Simulation summary

PET-OMat-S (machine-learned potential) run on Al5NiRh2Ru2 (P4mm, #99) finished: C44 = 106.6 GPa, Hill-averaged Poisson ratio = 0.261, longitudinal sound speed in the polycrystalline material = 6.543 km/s, isotropic aggregate V_S = 3.719 km/s, θ_D^el = 520.2 K
EAM (force field) run on Co4CuTi5 (P4/mmm, #123) finished: C44 = 86.86 GPa, Hill-averaged Poisson ratio = 0.385, longitudinal sound speed in the polycrystalline material = 5.165 km/s, isotropic aggregate V_S = 2.232 km/s, θ_D^el = 309.3 K
PBEsol run on PtSe4Y5 (I4/mmm, #139) finished: C44 = 26.03 GPa, Hill-averaged Poisson ratio = 0.298, longitudinal sound speed in the polycrystalline material = 4.464 km/s, isotropic aggregate V_S = 2.395 km/s, θ_D^el = 278.9 K
CAM-B3LYP run on CoF6MgNa2 (R3, #146) finished: C44 = 41.08 GPa, highest Γ-point phonon frequency of the simulation cell = 509.8 1/cm, largest local spin magnetic moment μ_spin = 2.729 μ_B, Hill-averaged Poisson ratio = 0.302, longitudinal sound speed in the polycrystalline material = 6.141 km/s, isotropic aggregate V_S = 3.273 km/s
PET-OMAD-S (machine-learned potential) run on BaLaZn4 (P6/mmm) finished: C44 = 9.23 GPa, Hill-averaged Poisson ratio = 0.321
PET-OMat-S (machine-learned potential) run on LaSc2Y2 (P4/mbm, #127) finished: C44 = 27.41 GPa, Hill-averaged Poisson ratio = 0.261, longitudinal sound speed in the polycrystalline material = 3.925 km/s, isotropic aggregate V_S = 2.232 km/s, θ_D^el = 235.7 K
PBEsol run on Pt2ScY (Fm-3m, #225) finished: C44 = 20.92 GPa, Hill-averaged Poisson ratio = 0.410, longitudinal sound speed in the polycrystalline material = 3.836 km/s, isotropic aggregate V_S = 1.500 km/s, θ_D^el = 189.8 K
SevenNet-l3i5 (machine-learned potential) run on CoFe9Mn2 (P-6m2, #187) (remark: not the ground state) finished: C44 = 117.3 GPa, Hill-averaged Poisson ratio = 0.321